Simulation summary

At the DFT (r2SCAN) level, Cl at the Σ27 (115)[1-10] symmetric tilt grain boundary in fcc Cu (substituting for Cu 0.7 Å from the boundary plane, one solute atom per 1.00 nm²) (remark: this method missed its lab check) shows a solute segregation energy, referenced to a substitutional site in bulk Cu (negative values favour segregation) of -0.30 eV.
According to DFT (r2SCAN), ruthenium at the coincidence-lattice interface of copper (111) with the nitrogen-terminated (111) face of TiN (substituting on the most open Cu site, one solute atom per 0.66 nm², matched at 4:3 surface cells, rotated by 30°, TiN strained by -2.4% and -2.4%) (remark: not checked against measurements; an idealized interface, with no sites tried inside the TiN; the two sides sheared, so it depends on the coverage) has a solute segregation energy, referenced to a substitutional site in bulk Cu (negative values favour segregation) of 0.02 eV.